Computed values

formula & space group & case & method & a-axis lattice constant [Å] & b lattice parameter [Å] & cell parameter along the c axis [Å] & density [g cm⁻³] & mean NN distance [Å] & shortest In–neighbor distance in the first coordination shell [Å] \\
\hline
ScCu$_2$InO$_4$ & C2/m & [001] axis strained uniaxially by +0.75% & r2SCAN & 11.64 & 3.261 & 5.721 & 5.443 & 1.911 & 2.176 \\